Simulation summary

compound  symmetry  case  theory  mean nearest-neighbour (NN) distance of hafnium for a coordination number of 8 [Å]  mean nearest-neighbour (NN) distance of zirconium for a coordination number of 8 [Å]
HfZrGeSiO8  P2  2 + 2 superlattice  r2SCAN  2.189  2.209